Simulation summary

r2SCAN+SOC gives A15 Mo3Sn (space group Pm-3n) (+1.6% biaxial strain in the (110) plane, other dimensions held) a density of states within about 0.2 eV of the Fermi level of 0.585 states/eV per atom, an energy relative to the unstrained cell of 13.44 meV/atom and a mean in-plane stress, positive in tension of 7.806 GPa.